Calculated properties

Crystal  Symmetry  Theory  Remark  net spin moment [μB per atom]
Ho3Al2  P42/mnm  r²SCAN  4f moments left out  0.00
bismuth telluroiodide  No. 160  r²SCAN+rVV10  -  0.00
Zn$_{14}$Co$_{3}$Y$_{2}$  No. 166  GGA-PBE  -  0.00
ytterbium oxybromide  No. 129  r²SCAN  -  0.33
WCuCsSe$_{4}$  No. 28  r²SCAN+rVV10  -  0.00
Cs2SnI2Cl2  Pbam  HSEsol  -  0.00
lithium borohydride  No. 160  GGA-PBE  -  0.00
GeAs$_{2}$Te$_{4}$  No. 160  r²SCAN+rVV10  -  0.00
AlZnLa$_{3}$S$_{7}$  No. 173  HSE  -  0.00
Fr<sub>2</sub>AgAsBr<sub>6</sub>  P4mm, #99  r²SCAN+rVV10  -  0.00
FeCoCsO$_{4}$  No. 173  r²SCAN+U  -  0.00
Cr$_{2}$PtO$_{8}$  No. 12  r²SCAN+rVV10  -  0.00
Ta$_{4}$GdC$_{5}$  No. 12  r²SCAN  -  0.00
AuUS  P4/nmm  GGA-PBE  -  0.97
In$_{5}$Zr$_{2}$Mg  No. 139  r²SCAN  -  0.00
Pt$_{2}$Li$_{3}$  No. 166  r²SCAN  -  0.00
LN-type zinc metatitanate  -  GGA-PBE  -  0.00
FeRhO$_{4}$H$_{2}$  No. 14  r²SCAN  -  0.00
Na2O  Fm-3m  r²SCAN+rVV10  -  0.00
Tc$_{3}$TaC  No. 221  r²SCAN  -  0.00
RuUGe  No. 189  r²SCAN  -  0.00
OsPb$_{2}$Br$_{6}$  No. 14  r²SCAN+rVV10  -  0.00
KLu2InTe4  C2/m  HSEsol  -  0.00
IrOs$_{2}$Ta$_{2}$Zr  No. 65  r²SCAN  -  0.00
Fe$_{5}$Co$_{4}$Ge$_{3}$O$_{16}$  No. 8  r²SCAN  -  0.00
SrOs2Si2  I4/mmm  r²SCAN  -  0.00
W$_{3}$UN$_{6}$  No. 193  r²SCAN  -  0.00
GdBi$_{2}$O$_{7}$I  No. 8  r²SCAN+rVV10  -  0.00
HfTa2W2C5  R-3m  r²SCAN  -  0.00
ReKCl$_{5}$  No. 15  r²SCAN  -  0.00
Rh$_{5}$CaAs$_{3}$  No. 63  r²SCAN+rVV10  -  0.00
yttrium oxyborate  No. 36  PBE0  -  0.00